Simulation summary

Calculations on the (1 1 2) face of Pd4AuCd3 (Pmmm, #47) with r²SCAN yield a work function φ of 4.58 eV.
Calculations on the (0 2 1) face of Ir2Zn2B (Cmcm, #63) with r²SCAN yield a surface energy per unit area of 1.64 J m⁻².
With r²SCAN+rVV10, we obtain for Y2Zr3Ge4 (P2_1/c, #14) a mean atomic volume of 20.8 Å3/atom.
Calculations on Au on In's site in In3AlP4 (P-43m) with the study of a defect (r²SCAN, against HSE06's band edges) yield a defect formation enthalpy at mid-gap EF under the growth conditions most favourable to the defect of 1.62 eV.
Calculations on ZnHfF6 (R-3, #148) with r²SCAN yield a shear modulus of elasticity of 24 GPa and a Young's modulus E of 45 GPa.
With r²SCANh, we obtain for Bi23ScGe2O40 (P1) a mean atomic volume of 15.9 Å3/atom.
With r²SCAN, against HSE06's band edges, we obtain for iridium at the rhodium position in Sc3RhO6 (R-3, #148) a donor ionization energy ΔED from the conduction band edge of 2.79 eV, an acceptor ionization energy ΔEA from the valence band edge of 2.96 eV and a deepest defect transition level, from the nearer of the VBM and CBM of 1.06 eV.
Calculations on U3Pt3Sb4 (I-43d) with r²SCAN yield a maximum atomic magnetic moment μ_max of 2.14 μ_B, a Js of 0.00 T and an energy gain of the FM state over the most stable alternative spin configuration of -14 meV per magnetic atom.
Calculations on Co2Ir (Cmcm) with r²SCAN yield a magnetic moment per atom of 1.50 Bohr magnetons per atom.
Calculations on the (1 0 0) face of RhTaO4 (I4_1md, #109) with r²SCAN yield an ionization potential of 6.36 eV.
Calculations on the (10-10) face of ZrCo3B2 (P6/mmm, #191) with r²SCAN yield a surface energy per unit area of 2.57 J m⁻².
Calculations on TiMoGe (Pnma, #62) with r²SCAN yield a formation energy of -0.51 eV per atom.